formula  space group  system  method  remark  result
hexagonal La1 Li3 Mn2  P6/mmm  substitutional lutetium on the lanthanum site (LuLa), site fraction 1/6  PBEsol  -  electronic DOS in a window of about ±0.4 eV centered on the Fermi energy 0.823 states/eV per atom; spin polarization ratio near the Fermi energy 1.95 %; total magnetization of the cell 0.101 Bohr magnetons; maximum spin magnetic moment on a single atom 3.340 Bohr magnetons
Ag  -  neutral carbon at an interstitial site (C$_{i}$), calculated in a cell of 27 atoms  WC  doubtful  electronic DOS in a window of about ±0.4 eV centered on the Fermi energy 0.297 states/eV per atom
rhombohedral C1 Si3  R3m  -  GFN1-xTB (tight binding)  -  electronic DOS in a window of about ±0.4 eV centered on the Fermi energy 0.116 states/eV per atom
TiSi2  P21/m  -  r2SCAN  -  electronic DOS in a window of about ±0.4 eV centered on the Fermi energy 0.262 states/eV per atom
rock-salt AlAs  Fm$\bar{3}$m  substitutional zinc on the aluminum site (ZnAl), x_Zn = 12.5%  PBEsol  doubtful: the k-mesh, or the interpolation on it, may be too coarse  electronic DOS in a window of about ±0.4 eV centered on the Fermi energy 0.405 states/eV per atom
orthorhombic O4 V1 W1  Pmn2$_1$  -  SCAN  -  electronic DOS in a window of about ±0.4 eV centered on the Fermi energy 0.310 states/eV per atom; spin polarization ratio near the Fermi energy 47.75 %; maximum spin magnetic moment on a single atom 1.659 Bohr magnetons
Mn3Fe4  R-3m  Co substituting for Fe (next to 1 Fe and 7 Mn), 25% Co  PBEsol  -  electronic DOS in a window of about ±0.4 eV centered on the Fermi energy 1.240 states/eV per atom; spin polarization ratio near the Fermi energy 36.75 %; total magnetization of the cell 11.78 Bohr magnetons; maximum spin magnetic moment on a single atom 1.980 Bohr magnetons
orthorhombic C4 Hf7 N4 Zr1  Fmm2  neutral hafnium vacancy (VHf) (site 4 of 5), calculated in a cell of 32 atoms  PBEsol  -  electronic DOS in a window of about ±0.4 eV centered on the Fermi energy 0.163 states/eV per atom
tetragonal YBa$_2$Cu$_3$O$_6$  -  -  PW91  doubtful  electronic DOS in a window of about ±0.4 eV centered on the Fermi energy 0.268 states/eV per atom
orthorhombic Ag3 In4  Amm2  -  PW91  -  electronic DOS in a window of about ±0.4 eV centered on the Fermi energy 0.340 states/eV per atom
trigonal Mo1 Nb1 S2 Se2  P3m1  neutral sulfur antisite on the molybdenum site (SMo), calculated in a cell of 24 atoms  GFN1-xTB (tight binding)  doubtful: it relaxed to a cell whose proportions differ from the given one's by over 8%  electronic DOS in a window of about ±0.4 eV centered on the Fermi energy 0.734 states/eV per atom
SrAlSi  P-6m2  neutral Sr vacancy, 24-atom cell  RPBE  -  electronic DOS in a window of about ±0.4 eV centered on the Fermi energy 0.365 states/eV per atom
Hf3Zr2N5  R-3m  neutral N vacancy (next to 6 Hf), 30-atom cell  r2SCAN  -  electronic DOS in a window of about ±0.4 eV centered on the Fermi energy 0.309 states/eV per atom
tistarite (Ti$_2$O$_3$)  -  -  PBE  doubtful  electronic DOS in a window of about ±0.4 eV centered on the Fermi energy 0.472 states/eV per atom
hexagonal Ga3 Ti5  P6$_3$/mcm  substitutional zinc on the gallium site (ZnGa), x_Zn = 16.7%  PBEsol  -  electronic DOS in a window of about ±0.4 eV centered on the Fermi energy 1.067 states/eV per atom
monoclinic Nb1 O8 Ti2 W1  Cm  neutral oxygen vacancy (VO) (site 8 of 8), calculated in a cell of 36 atoms  PBE  -  electronic DOS in a window of about ±0.4 eV centered on the Fermi energy 0.254 states/eV per atom
Zr2CN  R-3m  -  optB88-vdW  -  electronic DOS in a window of about ±0.4 eV centered on the Fermi energy 0.252 states/eV per atom
rhombohedral Ge1 Sb2 Te4  R$\bar{3}$m  neutral tellurium vacancy (VTe) (next to 3 Sb and 3 Te), calculated in a cell of 28 atoms  r2SCAN  -  electronic DOS in a window of about ±0.4 eV centered on the Fermi energy 0.492 states/eV per atom
HfZrC2  P4/mmm  neutral C vacancy (next to 2 Hf and 4 Zr), 32-atom cell  PBE  -  electronic DOS in a window of about ±0.4 eV centered on the Fermi energy 0.206 states/eV per atom
triclinic Mo2 Nb1 S8 W1  P1  -  r2SCAN+rVV10  -  electronic DOS in a window of about ±0.4 eV centered on the Fermi energy 0.225 states/eV per atom
trigonal Mo1 S2 Se2 Ta1  P3m1  neutral molybdenum vacancy (VMo), calculated in a cell of 24 atoms  LDA  -  electronic DOS in a window of about ±0.4 eV centered on the Fermi energy 0.661 states/eV per atom
orthorhombic Ge1 Pt2 Si1  Pmn2$_1$  -  PBE  -  electronic DOS in a window of about ±0.4 eV centered on the Fermi energy 0.248 states/eV per atom
tetragonal Co1 Mo1 Ru2  P4/mmm  neutral molybdenum vacancy (VMo), calculated in a cell of 32 atoms  SCAN  -  electronic DOS in a window of about ±0.4 eV centered on the Fermi energy 0.994 states/eV per atom
sudburyite (PdSb)  P63/mmc  -  LDA  -  electronic DOS in a window of about ±0.4 eV centered on the Fermi energy 0.435 states/eV per atom
C15 CaPd$_2$  Fd$\bar{3}$m  -  PBEsol  -  electronic DOS in a window of about ±0.4 eV centered on the Fermi energy 0.508 states/eV per atom
rhombohedral Au4 Th3  R$\bar{3}$  neutral interstitial gold (Au$_{i}$), calculated in a cell of 28 atoms  r2SCAN+D3(BJ)-ATM  -  electronic DOS in a window of about ±0.4 eV centered on the Fermi energy 0.765 states/eV per atom
W4Ge3Si5  Amm2  neutral W vacancy (next to 6 Ge and 4 Si), 24-atom cell  r2SCAN+SOC  -  electronic DOS in a window of about ±0.4 eV centered on the Fermi energy 0.206 states/eV per atom
ZnSiSb2  R3m  -  PBE  -  electronic DOS in a window of about ±0.4 eV centered on the Fermi energy 0.222 states/eV per atom
CsCl-type MgRh  Pm$\bar{3}$m  neutral magnesium vacancy (VMg), calculated in a cell of 32 atoms  PBE  -  electronic DOS in a window of about ±0.4 eV centered on the Fermi energy 0.808 states/eV per atom
Nb3CN2  I4/mmm  Ta substituting for Nb (next to 1 C and 5 N), 16.7% Ta  WC  doubtful  electronic DOS in a window of about ±0.4 eV centered on the Fermi energy 0.463 states/eV per atom
trigonal Nb1 Se3 Te1 W1  P3m1  substitutional indium on the niobium site (InNb), site fraction 1/4  rev-vdW-DF2  doubtful: the average over energy may be far from the value at the Fermi level itself, and can even change the other way  electronic DOS in a window of about ±0.4 eV centered on the Fermi energy 0.343 states/eV per atom
trigonal La1 Ni1 Zn1  P31m  -  AM05  -  electronic DOS in a window of about ±0.4 eV centered on the Fermi energy 0.683 states/eV per atom